DFT results

compound	symmetry	functional	remark	energy of mixing from Ag4Al3 and Ag4Ga3 in the R3m structure [meV/atom]
monoclinic Ag8AlGa5	No. 6	BEEF-vdW	doubtful: it includes the strain energy of another functional's geometry	3.394